Calculated properties

cesium potassium silver chloride Cs3K2AgCl6 (space group C2/m); r²SCAN+rVV10; formation energy -1.98 eV per atom
Tl3Mg2NpSe6 (space group C2/m); r²SCAN+rVV10; formation energy -1.04 eV per atom
La-Ag-Ga compound La2AgGa10 (space group I4/mmm); r²SCAN; formation energy -0.45 eV per atom
MgPt4Ge2 (space group P42/mnm); r²SCAN; formation energy -0.46 eV per atom
C10H10N2S6Zn (space group C2/c); r²SCAN+rVV10; formation energy -0.06 eV per atom
strontium copper indium phosphide SrCuInP2 (space group C2/m); r²SCAN; formation energy -0.63 eV per atom
barium copper iridium oxide Ba2CuIr3O12 (space group P-1); r²SCAN+U; formation energy -1.41 eV per atom
Zr-Rh compound ZrRh (space group Pnma); r²SCAN; formation energy -0.87 eV per atom
rubidium thallium beryllium bromide RbTlBeBr4 (space group P21/m); r²SCAN+rVV10; formation energy -1.38 eV per atom
TiTaInC (space group P-6m2); r²SCAN; formation energy -0.67 eV per atom
Ba-Sr-Au-Zn compound BaSrAuZn (space group F-43m); r²SCAN; formation energy -0.43 eV per atom
Cu2NpSb2O4Se2 (space group C2/m); r²SCAN; formation energy -1.47 eV per atom
Sr4CaYCu4Co2O14 (space group C2/m); r²SCAN+U; formation energy -2.10 eV per atom
Mo-Rh-Zn compound MoRh6Zn (space group P4/mmm); r²SCAN; formation energy -0.23 eV per atom
Ba8SrB6N12 (space group Pm-3m); r²SCAN; formation energy -1.23 eV per atom
HfZrSbP (space group P-3m1); r²SCAN; formation energy -1.20 eV per atom